compound & system & method & remark & ⟨ICOHP⟩ of H–O bonds, added H bound to 1 O [eV] & avg. H-O bond order from ICOBI, added H on 1 O \\
\hline
rutile-type TiO$_{2}$(110) slab with 5.2 HBr per nm² adsorbed on its originally bare surface & 1.15 nm² slab cell & r²SCAN+rVV10 & a rebuilt layer, which a real surface needn't reach; from a provisional projection; sensitive to the slab's thickness & -8.63 & 0.68 \\